DFT results

According to HSE06, a Hᵢ center in GaP has a nearest-neighbour H–P distance, charge state +1 of 1.41 Å and a nearest-neighbour H–Ga distance, charge state -1 of 1.73 Å.
According to HSE06//r²SCAN+rVV10, a single Co adatom on bare α-quartz SiO2(0001), closed by siloxane bridges (remark: the same calculation in r2SCAN+rVV10 missed its lab check on barriers) has a ΔE_hop, easy direction of 0.092 eV and a ΔE_hop, second easiest direction of 0.093 eV.
According to HSE06, the Hᵢ-Al_Hf complex in monoclinic HfO₂ in P2₁/c (charge -1, spin 1/2, about C1 symmetry, nucleus: Hf with 7 O at 2.06 to 2.28 Å, 3.27 Å from the atom with the most spin) (remark: hardly checked against measurements for such a metal; this charge is never the stable one; the orbital term is left out, and may be large; the isotropic part lacks core polarization) has a hafnium-177 hyperfine interaction tensor eigenvalue closest to zero of -4.27 MHz, an intermediate-magnitude principal value of the ¹⁷⁷Hf hyperfine tensor of -11.0 MHz and a largest-magnitude principal value of the ¹⁷⁷Hf hyperfine tensor of -13.6 MHz.
According to LAK on r²SCAN geometries, an O vacancy (charge +1; the missing O was bonded to 1 In and 2 Ga; nearest metals Ga at 1.8 Å, Ga at 2.3 Å, In at 3.3 Å, In at 3.3 Å and Ga at 3.5 Å) in amorphous In-Ga-Zn-O (In:Ga:Zn = 1:2:1) (remark: not checked against measurements; a learned potential made the glass; this form is never the stable one in HSE06) has an In, Ga and H hyperfine-induced ESR width (SD of the full spectrum about its centre) of 147.7 mT, a residual In, Ga and H hyperfine-induced ESR width without the dominant nucleus (SD of the full spectrum about its centre) of 5.8 mT and a spin participation ratio (as a fraction of a cell of about 170 atoms) of 0.020.
According to r²SCAN+rVV10//rev-vdW-DF2, the dissociation step *Al(C₂H₅)₃F → *Al(C₂H₅)₂F + *C₂H₅ on the (110) facet of RhAl terminated by both Al and Rh (remark: the same calculation in rev-vdW-DF2 missed its lab check; a bond is so stretched that an adsorbate may be little more than its pieces) has an activation energy (Ea) relative to the adsorbed reactant state of 0.13 eV.
According to HSE06 ΔSCF on r²SCAN geometries, an O atom (neighbours In at 2.05 Å (which has 4 O), Zn at 2.10 Å (5 O), In at 2.24 Å (6 O), In at 2.29 Å (6 O)) in amorphous In-Ga-Zn-O (In:Ga:Zn = 2:1:1) (defect-free, quenched sample 3) (remark: not checked against measurements; a learned potential made the glass) has a ΔBE(O 1s) relative to the O mean in the defect-free film of -0.14 eV.
At the RPBE//rev-vdW-DF2 level, the reaction CCHCHCCHC* → CHCCHCHC* + C* on Rh(111) precovered with 4.0 CO per nm² (1.01 nm² cell) (remark: not checked against measurements) shows a ΔrE for separately adsorbed species of 0.08 eV.
According to r²SCAN+rVV10, antipolar orthorhombic (Pbca) ZrO2 with Al on 6.25% of the cation sites, Gd on 6.25% of the cation sites and compensating vacancies on 3.12% of the O sites (stress-free, one quasi-random Zr28Al2Gd2O62 cell) has an effective number of nearest neighbors of Al of 5.5, a mean bond distance of Al to its bonded neighbours of 1.933 Å, an effective number of nearest neighbors of Zr of 6.6, a mean bond distance of Zr to its bonded neighbours of 2.139 Å, an effective number of nearest neighbors of Gd of 6.4 and a mean bond distance of Gd to its bonded neighbours of 2.310 Å.
According to B2GP-PLYP-D3(BJ)//ωB97X-D3(BJ), the gas-phase dissociative electron attachment e⁻ + MoMeF3 → MoF3 + CH3⁻ (remark: not checked against measurements) has a thermodynamic threshold (T = 0 K) of 2.31 eV.
According to r2SCAN, P21/m AuAl(010) with one adsorbed C atom per cell (160 Å² surface cell, cell with β = 92°) (remark: not checked against measurements; includes a change of the whole surface's reconstruction; a wider cell would probably scatter more) has a k∥-conserving fraction of electron reflection of 0.64 and a fraction of electrons undergoing interband reflection of 0.35.
According to PBEsol (partly with r²SCAN force constants) + T-matrix and Boltzmann transport, a Fe_Al center in AlN (charge +1, 4 unpaired electrons, no free-carrier scattering, averaged over directions) (remark: the same calculation in r2SCAN missed its lab check on dopants that give free carriers; the defect's scattering is probably a little low; leaves out scattering by the defect's spin or reorientation; the force constants are rough; sensitive to a small gap between the defect's levels) has a lattice thermal conductivity κL (300 K, 1e17 defects/cm³) of 312 W/m·K, a lattice thermal conductivity κL (300 K, 1e18 defects/cm³) of 304 W/m·K, a κ_lat(300 K) at a defect concentration of 1×10¹⁹ cm⁻³ of 249 W/m·K, a lattice thermal conductivity κL (300 K, 1e20 defects/cm³) of 123 W/m·K and a phonon thermal conductivity at 300 K and a defect density of 1 × 10²¹ cm⁻³ of 38.9 W/m·K.
According to r2SCAN, the Hᵢ-Vac_Si complex in 4H-SiC (4H polytype, charge -3, Cs symmetry, local vibrational mode: the 3rd highest of 3 found about its light atoms, a bend or wag of H across its bond to C) (remark: further local modes may be missing) has a mode kinetic energy fraction on the defect H of 0.55, a fraction of the mode's kinetic energy on a C atom 1.10 Å from the defect's H atom of 0.22 and a polar angle θ of the displacement relative to c (defect H) of 83 degrees.
According to LAK on r²SCAN geometries, N-doped 3C-SiC (F-43m) with 6.25% of the C sites substituted (3.0×10²¹ cm⁻³) (periodic array of neutral dopants, at the undoped r2SCAN lattice, no spin-orbit coupling) (remark: not checked against measurements) has an electron–dopant coupling strength (RMS matrix element × cell volume, Δk = 1.44 Å⁻¹, 0.00 eV from the CB edge) of 37 eV Å³.
At the ωB97M-V/C-PCM//B3LYP-D4 level, H₂F₃⁻-induced splitting of Si(OSiH₃)(OH)₂-OSiH₃ (SiO₂ model cluster) at its Si–O bond under aqueous conditions (3 further explicit waters, etchant at 1 mol/L, associative path) (remark: this method missed its lab check; the change with temperature is unreliable) shows a log10 k (Eyring, per bond, k in s⁻¹, 80 °C, 1 M etchant) of 2.5.
According to rev-vdW-DF2//r²SCAN+rVV10, the reaction AsH3(g) + H* → AsH2* + H2(g) (exchange with a surface group; the two bonds swap partners) at a surface Si atom on hydrogen-terminated Si(111) surface (1.15 nm² cell) (remark: not checked against measurements) has an adsorption energy E_ads of the reactant (negative = exothermic) of -0.15 eV, an E(separated products) − E(separated reactants) of -0.48 eV, a reaction energy from isolated reactants to adsorbed products (before desorption) of -0.52 eV and an energy change on desorption of the product molecule (adsorbed → gas) of 0.05 eV.
At the r²SCAN+rVV10//rev-vdW-DF2 level, the reaction Ir(CH3C(O)CC(CH3)O)(acac)2* → Ir(acac)2* + CH3C(O)CC(CH3)O* on Ir(111) (acac: acetylacetonate) (remark: the same calculation in rev-vdW-DF2 missed its lab check) shows an activation energy (Ea) relative to the adsorbed reactant state of 0.75 eV.